Computed values

1. Pm3̄m YAg(110) grown on P6/mmm TaB₂(101̄1): r2SCAN+rVV10 work of interfacial separation 2.82 J/m^2, shortest nearest-neighbour distance across the interface 2.40 Å, work function difference (YAg minus TaB₂) -1.04 eV
2. Sn(100) bonded to polar orthorhombic hafnia-structured HfO₂(210): r2SCAN+rVV10 (remark: this method failed a lab check: a work of adhesion's change between two substrates) work of separation (WoS) 0.75 J/m^2, work of adhesion (limited to the metal's work of cohesion) 0.75 J/m^2, contact angle 75 degrees
3. P3₁21 GaAsO₄(0001) grown on P6₃/mmc MoS₂(0001): r2SCAN+rVV10 work of interfacial separation 0.30 J/m^2, shortest nearest-neighbour distance across the interface 2.85 Å
4. P42/mnm RuO2(110) on Pm-3m NiAl(110): r2SCAN+rVV10 work of interfacial separation 2.62 J/m^2, shortest nearest-neighbour distance across the interface 1.72 Å, work function difference (RuO₂ minus NiAl) 0.60 eV